DFT results

Calculations on K at the Zn position in ZnO (charge 0, spin 1/2, about Cs symmetry, nucleus: Zn with 4 O at 1.93 to 2.04 Å, 2.04 Å from the atom with the most spin, mean of 2 alike) with PBEsol on HSE06 geometries (remark: another electronic state than HSE06's) yield a zinc-67 nuclear quadrupole coupling constant (NQCC) of 17.3 MHz and a Voronoi atomic spin population ρ of 0.008 electrons.